Simulation summary

With r²SCAN, we obtain for TlNaGeO4 in Pnma a Ge 4p electron count per atom (filled states) of 1.0, an occupied Ge 4p band center relative to the valence band maximum of -3.29 eV, an O 2p electron count per atom (filled states) of 5.0 and an occupied O 2p band center relative to the valence band maximum of -1.86 eV. With r²SCAN, we obtain for Al3RhSc2YSi2 in Amm2 an unscreened Drude plasma frequency ħω_p of 2.74 eV, a minimum unscreened plasma energy over polarizations of 2.60 eV, a lowest plasmon frequency of 15.90 eV, a solar absorptance at zero transmittance of 50 %, a luminous transmittance of a 10 nm thick film of 23 % and a hyperbolic bandwidth of 0.00 eV. Calculations on PuAg2Cs3Cl9 in P-3m1 with r2SCAN+U yield a mean atomic volume of 30.7 Å³ per atom. Calculations on PuHfCl6 in C2/m with r2SCAN+rVV10 yield a DOS at EF of 0.20 per eV per atom. Calculations on Cu2LuGdO2S2 in P4mm with r²SCAN yield an energy above the convex hull of 42 meV per atom, an E_coh of 5.66 eV per atom and a mass per unit volume of 7.68 g/cm3. With r2SCAN + spin-orbit coupling, we obtain for Ag2In2SiSe6 in Cc a valence-band spin splitting Δv of 0.00 meV, a coefficient α of the SOC-induced valence-band spin splitting of 0.08 eV Å, a spin splitting of the conduction band of 0.00 meV and a coefficient α of the linear-in-k spin splitting in the conduction band of 0.05 eV Å. With r²SCAN, we obtain for CoMnSi2 in P4/mmm a ΔEf of -0.32 eV per atom. Calculations on InCoSr3O6 in R-3c with r2SCAN+U yield an energy above the convex hull of 0.0 meV per atom and a mass per unit volume of 6.02 g/cm3. Calculations on Au2PbCl8 in I422 with r2SCAN+rVV10 yield a mean Bader charge on lead atoms of 1.37 e, a mean Bader charge on gold atoms of 0.87 e and a mean Bader charge on chlorine atoms of -0.39 e. Calculations on Mn2Fe3VP6O24 in R3 with r2SCAN+U yield a bulk modulus of 136 GPa. With r²SCAN, we obtain for CmNi2Pt3 in P6/mmm a ρλ along the worst axis of 11.9 ×10⁻¹⁶ Ω m² and a transport spin polarisation of 8 %. With r²SCAN, we obtain for Pa2ThLa3N6 in C2/m a mean atomic volume of 17.1 Å³ per atom.